{"formula": "Ca4SnPbO8", "sg": "P2/m", "case": "-3% biaxial strain in the (100) plane", "xc": "r2SCAN", "distance from O to its farthest first-shell neighbor [Å]": 2.473, "out-of-plane strain ε⊥ for the (100) orientation [%]": 1.825}
{"formula": "BaMn2SbBi", "sg": "P3m1", "xc": "MACE-MPA-0 (machine-learned potential)", "single-crystal elastic constant C44 [GPa]": 12.08}
{"formula": "RbPbI2Br", "sg": "Pmmm", "case": "at 6 GPa", "xc": "PBEsol", "calculated Eg (direct) [eV]": 1.571}
{"formula": "ordered ZnSe0.5Te0.5", "sg": "R-3m", "xc": "LDA", "enthalpy of formation [eV atom⁻¹]": -0.28}